DFT results

1. tetragonal AlLiS2 (No. 122): r2SCAN meta-GGA average sound velocity v_m 3.81 km/s, maximum speed of sound in any direction 6.88 km/s, slowest speed of sound in any crystal direction 2.54 km/s, acoustic impedance Z (polycrystal) 13.0 MRayl, minimum lattice thermal conductivity at 300 K (Cahill model) 0.88 W m-1 K-1
2. Pb2Ga2S5 (Pna21): r2SCAN meta-GGA volumetric mass density 5.32 g/cm3, ΔE vs. competing phases 7 meV per atom, crystal binding energy relative to isolated atoms 3.68 eV per atom; vs measured: Pb2Ga2S5 (orthorhombic, Pbca): density = 5.85 g/cm³ (calculated from lattice parameters, X-ray diffraction)
3. wurtzite ZnO (No. 186): r²SCAN with independent particles and HSE06's gap, at long wavelengths Δn(ω→0) in the IPA 0.009, static refractive index in the independent-particle approximation 1.95; vs measured: size of the birefringence = 0.016 (zincite, at 589 nm, natural crystal, 99.63% ZnO), refractive index = 2.008 (wurtzite, one of two listed values)
4. orthorhombic PtBiTe (No. 31): r²SCAN+rVV10 bulk modulus K 97 GPa
5. orthorhombic Nb3CaO6 (No. 71), (100) facet: r2SCAN meta-GGA surface energy σ 0.83 J/m^2
6. hexagonal Mn3LuB2 (No. 191): r2SCAN meta-GGA magnetization M 1.11 μ_B/atom
7. orthorhombic VTe5 (No. 63): r²SCAN+rVV10 visible light transmittance of a film 10 nm thick 36 %, localized surface plasmon resonance quality factor −ε_1/ε_2 at 633 nm 0.00, reflectance (633 nm) 45 %, difference in reflectivity between polarization directions at a wavelength of 633 nm 26 points, avg. imaginary dielectric constant from band-to-band transitions (800–2500 nm) 36.5, spectrally averaged (700–1350 nm) volume-normalised absorption of a small nanosphere in water 4.1 μm² per μm³
8. Cs5Bi2 (R-3m): r2SCAN meta-GGA calculated E_g (direct) 0.33 eV
9. antiperovskite Ca3GeN: r²SCAN, from the optical spectrum free-carrier plasma frequency ω_p 2.92 eV
10. orthorhombic RuCoSc (No. 74): GGA-PBEsol ΔE_f -0.36 eV per atom
11. GaAl3P4 (P-43m): r2SCAN meta-GGA volumetric mass density 2.78 g/cm3, ΔE vs. competing phases 3 meV per atom, crystal binding energy relative to isolated atoms 4.08 eV per atom
12. chalcopyrite GaCuS2: r²SCAN+rVV10 volumetric mass density 4.46 g/cm3, ΔE vs. competing phases -67 meV per atom, crystal binding energy relative to isolated atoms 4.04 eV per atom; vs measured: density = 4.29 g/cm³ (chalcopyrite)
13. hexagonal Sc5Si3 (No. 193): r2SCAN meta-GGA r2SCAN resistivity of a square wire of width 8 nm at 300 K, including any spin-orbit correction 122.7 μΩ cm, Drude momentum relaxation time of electrons at 300 K in r2SCAN, with any spin-orbit coupling correction included 15.3 fs, Ziman resistivity ρ_e-ph at T = 77 K (r²SCAN plus SOC correction, if any) 12.65 μΩ cm, r2SCAN plasma energy including any spin-orbit correction 1.84 eV, phonon-limited TCR at 300 K 0.380 % per K, maximum-to-minimum directional resistivity ratio from r2SCAN with any spin-orbit coupling correction 1.24
14. SrRh2Ga5 (Immm): r2SCAN meta-GGA r2SCAN electron-phonon resistivity at 300 K in the lowest-resistivity direction, including any SOC correction 35.93 μΩ cm
15. MgMn2(PO4)2 (P-1): r²SCAN+U degree of cancellation of the positive thermal expansivity contribution by negative-γ phonon modes at T = 300 K (Hubbard-corrected r2SCAN) 13 %, α_V/3 (r2SCAN+U, full QHA, 300 K) 6.5 ppm/°C, relaxation strength for thermoelastic damping at 300 K from r²SCAN+U 3.61 parts per thousand
16. trigonal OsTaTi4 (No. 156), (11-20) facet: r2SCAN meta-GGA WF 4.31 eV